Simulation summary

We ran PBEsol + harmonic transition-state theory on rescaled r2SCAN geometries and vibrations on Heᵢ migration in TiSi₂ (space group Fddd, orthorhombic) (with a the shortest axis and c the longest, in the fastest direction, along [001]) (remark: not checked against measurements; most of the impurity would be trapped at vacancies, so a measured diffusivity would be lower) and found that its log10 of the diffusivity in m²/s (100 °C) is -9.5, its log10 of the diffusivity in m²/s (400 °C) is -8.1, its log10 of the diffusivity in m²/s (800 °C) is -7.5, its activation energy of diffusion (Arrhenius slope at 400 °C) is 0.22 eV and its log10 of the diffusion prefactor D0 in m²/s (400 °C) is -6.5.
When Nᵢ migration in CuAl₂ (space group I4/mcm, tetragonal) (in the fastest direction, along [001]) is calculated with PBEsol + harmonic transition-state theory on rescaled r2SCAN geometries and vibrations (remark: not checked against measurements), the log10 of the diffusivity in m²/s (100 °C) is -26.7, the log10 of the diffusivity in m²/s (400 °C) is -17.3, the log10 of the diffusivity in m²/s (800 °C) is -13.0, the activation energy of diffusion (Arrhenius slope at 400 °C) is 1.55 eV and the log10 of the diffusion prefactor D0 in m²/s (400 °C) is -5.7.